First-principles data

* TiN(111), with a full layer of O in the places of the next N, and H on one O in three, (1-ethyl-1,4-cyclohexadiene)(ethylbenzene)ruthenium adsorbed, 0.93 nm² cell: transition-state theory on optB88-vdW//r2SCAN+rVV10 (remark: not checked against measurements; crowded by its periodic images) activation energy of non-dissociative desorption at 250 °C (Arrhenius) 1.49 eV, log10 of the molecular desorption rate constant in s⁻¹ at 150 °C 0.7, log10 of the molecular desorption rate constant in s⁻¹ at 250 °C 4.2, log10 of the molecular desorption rate constant in s⁻¹ at 350 °C 6.5, log10 of the molecular desorption rate constant in s⁻¹ at 450 °C 8.1
* Ru(0001), with a quarter layer of O in hcp hollows (2×2), MoCl5 adsorbed on a full inhibitor layer of (dimethylamino)trimethylsilane (bound by SiMe3(NMe2) → SiC3H9* + C2H6N*; 1.1 per nm²), 1.76 nm² cell: transition-state theory on r2SCAN+rVV10 (remark: not checked against measurements; the inhibitors move aside, over an unknown barrier; with estimated vibrations) activation energy of non-dissociative desorption at 400 °C (Arrhenius) 4.22 eV, log10(ν$_{des}$ / s⁻¹) for desorption of the intact molecule at 400 °C 18.8, log10 of the molecular desorption rate constant in s⁻¹ at 250 °C -21.9, log10 of the molecular desorption rate constant in s⁻¹ at 400 °C -12.9, log10 of the molecular desorption rate constant in s⁻¹ at 550 °C -7.1
* amine-functionalized monoclinic HfO$_2$(001) bearing 3.8 bridging NH$_2$ and 3.8 bridging OH groups per square nanometer, HfCl4 adsorbed on a full inhibitor layer of aniline (bound by aniline + NH2* → C6H6N* + NH3; 3.8 per nm²), 1.06 nm² cell: transition-state theory on optB88-vdW//r2SCAN+rVV10 (remark: not checked against measurements; the slab has a lower form; with estimated vibrations) activation energy of non-dissociative desorption at 250 °C (Arrhenius) 0.70 eV, log10 of the molecular desorption rate constant in s⁻¹ at 150 °C 9.4, log10 of the molecular desorption rate constant in s⁻¹ at 250 °C 11.0, log10 of the molecular desorption rate constant in s⁻¹ at 350 °C 12.1
* a-SiO$_2$ with a surface OH coverage of 4.1 per nm², H2O adsorbed on a full inhibitor layer of octylphosphonic acid (bound by OctPO3H2 + OH* → PC8H18O3* + H2O; 4.1 per nm²), 1.45 nm² cell: transition-state theory on HSE06-D3(BJ)//r2SCAN+rVV10 (remark: r2SCAN+rVV10 missed its lab check on layers' densities and losses; one patch of a glass that a learned potential made; the reference surface relaxed to a lower form; the slab has a lower form) activation energy of non-dissociative desorption at 250 °C (Arrhenius) 0.76 eV, log10 of the molecular desorption rate constant in s⁻¹ at 150 °C 8.5, log10 of the molecular desorption rate constant in s⁻¹ at 250 °C 10.2, log10 of the molecular desorption rate constant in s⁻¹ at 350 °C 11.4, log10 of the molecular desorption rate constant in s⁻¹ at 450 °C 12.2
* clean Cu(111), bis(ethylcyclopentadienyl)ruthenium adsorbed on a full inhibitor layer of 1-hexene (bound by BuCHCH2 → C6H11* + ½ H2; 2.7 per nm²), less one molecule per cell,, 1.48 nm² cell: transition-state theory on r2SCAN+rVV10 (remark: not checked against measurements; the inhibitors move aside, over an unknown barrier; with estimated vibrations) activation energy of non-dissociative desorption at 250 °C (Arrhenius) 1.13 eV, log10(ν$_{des}$ / s⁻¹) for desorption of the intact molecule at 250 °C 18.2, log10 of the molecular desorption rate constant in s⁻¹ at 150 °C 4.8, log10 of the molecular desorption rate constant in s⁻¹ at 250 °C 7.4, log10 of the molecular desorption rate constant in s⁻¹ at 350 °C 9.1
* a-Si$_3$N$_4$ with an areal density of 4.3 per nm² for NH$_2$ and 4.3 per nm² for NH, bis(ethylcyclopentadienyl)ruthenium adsorbed on a full inhibitor layer of (3-aminopropyl)triethoxysilane (bound by APTES → SiC9H22NO3* + H*; 1.7 per nm²), 1.16 nm² cell: transition-state theory on r2SCAN+rVV10 (remark: not checked against measurements; one patch of a glass that a learned potential made; the reference layer relaxed to a lower form; the slab has a lower form; with estimated vibrations) activation energy of non-dissociative desorption at 250 °C (Arrhenius) 0.80 eV, log10(ν$_{des}$ / s⁻¹) for desorption of the intact molecule at 250 °C 18.2, log10 of the molecular desorption rate constant in s⁻¹ at 150 °C 8.7, log10 of the molecular desorption rate constant in s⁻¹ at 250 °C 10.5, log10 of the molecular desorption rate constant in s⁻¹ at 350 °C 11.7
* amorphous Al2O3 with 7.2 OH per nm², WCl5 adsorbed on a full inhibitor layer of bis(dimethylamino)dimethylsilane (bound by SiMe2(NMe2)2 + H* → SiC4H12N* + C2H7N; 1.8 per nm²), 1.11 nm² cell: transition-state theory on r2SCAN+rVV10 (remark: not checked against measurements; it binds more strongly between the inhibitors; one patch of a glass that a learned potential made; rates may be too high at low temperature; the slab has a lower form; with estimated vibrations) activation energy of non-dissociative desorption at 400 °C (Arrhenius) 0.93 eV, log10(ν$_{des}$ / s⁻¹) for desorption of the intact molecule at 400 °C 18.7, log10 of the molecular desorption rate constant in s⁻¹ at 250 °C 9.7, log10 of the molecular desorption rate constant in s⁻¹ at 400 °C 11.7, log10 of the molecular desorption rate constant in s⁻¹ at 550 °C 13.0
* clean W(110), tetrakis(dimethylamido)hafnium adsorbed on a full inhibitor layer of phenol (bound by phenol → C6H5O* + ½ H2; 2.7 per nm²), 1.48 nm² cell: transition-state theory on rev-vdW-DF2//r2SCAN+rVV10 (remark: not checked against measurements; with estimated vibrations) activation energy of non-dissociative desorption at 250 °C (Arrhenius) 0.74 eV, log10 of the molecular desorption rate constant in s⁻¹ at 150 °C 10.3, log10 of the molecular desorption rate constant in s⁻¹ at 250 °C 12.0, log10 of the molecular desorption rate constant in s⁻¹ at 350 °C 13.1
* clean RuO$_2$(110), tetrakis(dimethylamido)hafnium adsorbed, 1.18 nm² cell: transition-state theory on r2SCAN+rVV10 (remark: r2SCAN+rVV10's magnetism here may be an artefact) activation energy of non-dissociative desorption at 250 °C (Arrhenius) 4.65 eV, log10(ν$_{des}$ / s⁻¹) for desorption of the intact molecule at 250 °C 24.2, log10 of the molecular desorption rate constant in s⁻¹ at 150 °C -31.1, log10 of the molecular desorption rate constant in s⁻¹ at 250 °C -20.5, log10 of the molecular desorption rate constant in s⁻¹ at 350 °C -13.4, log10 of the molecular desorption rate constant in s⁻¹ at 450 °C -8.2
* bare cubic TaN(100), distorted, HfCl4 adsorbed on a full inhibitor layer of pyridine (bound by pyridine → C5H4N* + ½ H2; 5.2 per nm²), less one molecule per cell,, 1.54 nm² cell: transition-state theory on r2SCAN+rVV10 (remark: not checked against measurements; the ideal slab's distortion is peculiar to this cell; with estimated vibrations) activation energy of non-dissociative desorption at 250 °C (Arrhenius) 2.08 eV, log10(ν$_{des}$ / s⁻¹) for desorption of the intact molecule at 250 °C 18.0, log10 of the molecular desorption rate constant in s⁻¹ at 150 °C -6.8, log10 of the molecular desorption rate constant in s⁻¹ at 250 °C -2.1, log10 of the molecular desorption rate constant in s⁻¹ at 350 °C 1.1
* clean Mo(110), Mo(CO)6 adsorbed on a full inhibitor layer of (dimethylamino)dimethyl(octyl)silane (bound by SiMe2(nOct)(NMe2) → SiC12H28N* + ½ H2; 2.6 per nm²), 1.54 nm² cell: transition-state theory on optB88-vdW//r2SCAN+rVV10 (remark: not checked against measurements; with estimated vibrations) activation energy of non-dissociative desorption at 250 °C (Arrhenius) 0.66 eV, log10 of the molecular desorption rate constant in s⁻¹ at 150 °C 8.5, log10 of the molecular desorption rate constant in s⁻¹ at 250 °C 10.1, log10 of the molecular desorption rate constant in s⁻¹ at 350 °C 11.1